crystal & space group & method & formation energy [eV per atom] \\
\hline
KAg & Pm3̄m, cubic & DFT-r2SCAN & 0.14 \\
TlFe₂F₇ & P4/mbm, tetragonal & r²SCAN+U & -2.52 \\
GaCrSe₂ & R3̄m, rhombohedral & DFT-r2SCAN & -0.56 \\
HfTaCo2H6 & Amm2 & DFT-r2SCAN & -0.24 \\
antiperovskite Ni₃CdC & Pm3̄m, cubic & DFT-r2SCAN & 0.02 \\
TlAuS₂ & P4/mbm, tetragonal & HSEsol & -0.17 \\
Rb₂LuYO₄ & P3̄m1, trigonal & DFT-r2SCAN & -2.95 \\
NaB₃C & Pnma, orthorhombic & DFT-r2SCAN & -0.07 \\
ZnGaON & P3m1, trigonal & DFT-r2SCAN & -1.15 \\
P2BrCl7 & Cm & r²SCAN+D4 & -0.73 \\
eitelite Na₂Mg(CO₃)₂ & - & DFT-HSE06 & -1.95 \\
Cs₃NaRuH₆ & R3̄m, rhombohedral & DFT-r2SCAN & -0.23 \\
Fe(O₂)F₆ & P1̄, triclinic & r²SCAN+rVV10 & -1.41 \\
Y2Cr3O12 & R3 & r²SCAN+U & -2.33 \\
Na₂Li₄CoO₄ & P4₂/nmc, tetragonal & DFT-r2SCAN & -1.54 \\
Au & Fm3̄m, cubic & DFT-r2SCAN & 0.00 \\